DFT results

* pristine molybdenum (110) substrate, Ru atom (bonded to 5 O, and to 2 Mo of the surface) of intact adsorbed Ru(acac)3, 0.65 nm⁻² coverage: r2SCAN ΔSCF on r2SCAN+rVV10 geometries (remark: not checked against measurements; partly dissociated, with a bond stretched by over 18%; at best metastable, as a reacted form is lower; less sure for a transition metal in a compound) core-level Ru 3d5/2 binding-energy shift (relative to Ru bonded to 10 C in gaseous RuCp2, after adding the adsorbate-free surface's work function) -0.81 eV, initial-state part of the Ru 3d5/2 shift (relative to Ru bonded to 10 C in gaseous RuCp2, after adding the adsorbate-free surface's work function) 2.11 eV, final-state (screening) part of the Ru 3d5/2 shift (relative to Ru bonded to 10 C in gaseous RuCp2, after adding the adsorbate-free surface's work function) -2.92 eV